{"formula": "BaLaZn2Sb2", "sg": "P-3m1", "xc": "rSCAN", "density of states N(E) averaged over approximately EF ± 0.2 eV [states/eV per atom]": 0.552}
{"formula": "TaTi2Mo3", "sg": "P4/mmm, #123", "xc": "HSE06 hybrid DFT", "density of states N(E) averaged over approximately EF ± 0.2 eV [states/eV per atom]": 1.164}
{"formula": "Sc3Pd2Zn3", "sg": "P-62m, #189", "xc": "DFT (PBEsol)", "density of states N(E) averaged over approximately EF ± 0.2 eV [states/eV per atom]": 0.638, "Hill-averaged shear modulus GH [GPa]": 34.16, "Young's modulus (Voigt–Reuss–Hill average) [GPa]": 91.53, "second-order elastic constant C11 [GPa]": 141.0, "second-order elastic constant C12 [GPa]": 77.03, "second-order elastic constant C13 [GPa]": 74.85}
{"formula": "LaCoGe3", "sg": "I4mm, #107", "xc": "HSE06 hybrid DFT", "density of states N(E) averaged over approximately EF ± 0.2 eV [states/eV per atom]": 0.272}
{"formula": "V3CuN", "sg": "Pm-3m", "xc": "PBEsol+SOC", "density of states N(E) averaged over approximately EF ± 0.2 eV [states/eV per atom]": 1.047}
{"formula": "Ta2SiP3", "sg": "P-4m2, #115", "xc": "rev-vdW-DF2", "density of states N(E) averaged over approximately EF ± 0.2 eV [states/eV per atom]": 0.233}
{"formula": "Hf4W", "sg": "I4/m, #87", "xc": "DFT (PBEsol)", "density of states N(E) averaged over approximately EF ± 0.2 eV [states/eV per atom]": 1.218, "Hill-averaged shear modulus GH [GPa]": 51.52, "Young's modulus (Voigt–Reuss–Hill average) [GPa]": 135.1, "second-order elastic constant C11 [GPa]": 164.2, "second-order elastic constant C12 [GPa]": 92.73, "second-order elastic constant C13 [GPa]": 86.30}
{"formula": "SrPdSn3", "sg": "I4mm, #107", "xc": "r2SCAN+rVV10", "density of states N(E) averaged over approximately EF ± 0.2 eV [states/eV per atom]": 0.313}